Computed values

Compound; Symmetry; Method; Mixing enthalpy with respect to C2/c SrSe2 and C2/c CaSe2 [meV per atom]
ordered Sr0.5Ca0.5Se2; C2; AM05; 1.200